| Compound | Symmetry | Functional | Result | measured |
|---|---|---|---|---|
| monoclinic ordered GdAgTe0.5Se1.5 | Cm, monoclinic | r²SCAN+rVV10 | magnetic moment 0.00 Bohr magnetons per atom | - |
| MgMn4O8 | R-3m | r²SCAN+U | Mn 3d electron count per atom (filled states) 4.9; normalized first moment of the occupied Mn 3d projected density of states about the VBM -4.96 eV; O 2p electron count per atom (filled states) 5.0; normalized first moment of the occupied O 2p projected density of states about the VBM -4.66 eV | - |
| monoclinic FeTi4V | C2/m, monoclinic | r2SCAN | maximum ρλ over the transport axes 25.5 ×10⁻¹⁶ Ω m² | - |
| monoclinic HO4RbS | Pc, monoclinic | r²SCAN shifted to the HSE06 gap | nc(589 nm) 1.51; refractive index along a* (λ = 589 nm) 1.52; RI at 589 nm (along b) 1.53 | HO4RbS (P21/c): refractive index 1.473 (at 589 nm, only one index listed); HO4RbS (orthorhombic): refractive index 1.473 (at 589 nm) |
| BaAlGeF | P4/nmm | r2SCAN | Ba 5d partial density of states at the Fermi level per eV per Ba atom 0.043; Al 3p partial density of states at the Fermi level per eV per Al atom 0.031; Ge 4s partial density of states at the Fermi level per eV per Ge atom 0.002; Ge 4p partial density of states at the Fermi level per eV per Ge atom 0.28; F 2p partial density of states at the Fermi level per eV per F atom 0.003 | - |
| monoclinic Ga2I4KTl | P2/m, monoclinic | r²SCAN+rVV10 | me* along [101] 0.23 m_e; effective electron mass in the b direction 0.27 m_e; me* along [10−1] 0.75 m_e | - |
| tetragonal AgLa2Pt4Si3 | P-4m2, tetragonal | r2SCAN | La 5d partial density of states at the Fermi level per eV per La atom 0.49; La 4f partial density of states at the Fermi level per eV per La atom 0.062; Pt 5d partial density of states at the Fermi level per eV per Pt atom 0.27; Ag 4d partial density of states at the Fermi level per eV per Ag atom 0.058; Si 3p partial density of states at the Fermi level per eV per Si atom 0.37 | - |
| rhombohedral As4Ga4HgS | R3m, rhombohedral | r2SCAN | Hg 5d electron count per atom (filled states) 9.9; normalized first moment of the occupied Hg 5d projected density of states about the VBM -6.86 eV; Ga 4s electron count per atom (filled states) 1.1; normalized first moment of the occupied Ga 4s projected density of states about the VBM -7.00 eV; Ga 4p electron count per atom (filled states) 1.8; As 4s electron count per atom (filled states) 1.5 | - |
| trigonal O2TeYb2 | P-3m1, trigonal | r2SCAN | mean atomic volume 18.7 Å³ per atom | - |
| La6P5 | C2/m | r²SCAN+rVV10 | K0 62 GPa | - |
| Ca2Ag4Zn3Ga | P-4m2 | r2SCAN | intraband plasma frequency 5.72 eV; r.m.s. Fermi speed 7.24 ×10⁵ m/s; interconnect figure of merit ρλ 11.7 ×10⁻¹⁶ Ω m²; minimum plasma frequency 4.94 eV; largest principal value of ωp 6.08 eV; product of bulk resistivity and mean free path (ρ0λ) along the optimal axis 10.2 ×10⁻¹⁶ Ω m² | - |
| BiAuS2 | Cm | r²SCAN+rVV10 | first-order pressure coefficient of the electronic gap -97.0 meV/GPa; calculated hydrostatic deformation potential of the gap (dE_g/dlnV) 2.50 eV; calculated change in the smallest direct energy gap per unit volumetric strain 2.65 eV; K 25.7 GPa | - |
| Fr2PuCl6 | P-3m1 | r²SCAN+rVV10 | magnetic moment 0.44 Bohr magnetons per atom | - |
| monoclinic K2Pu2S6Ti | C2/m, monoclinic | r²SCAN+rVV10 | formation energy from the elements -1.81 eV per atom | - |
| monoclinic ordered Sr0.75Ca0.25HfO3 | Pm, monoclinic | r2SCAN | average net Bader charge per Sr atom 1.61 e; average net Bader charge per Ca atom 1.62 e; average net Bader charge per Hf atom 2.68 e; average net Bader charge per O atom -1.43 e | - |
| NiZnSi | Pnma | r2SCAN | dNN(Ni–Si) 2.29 Å; dNN(Ni–Zn) 2.48 Å | - |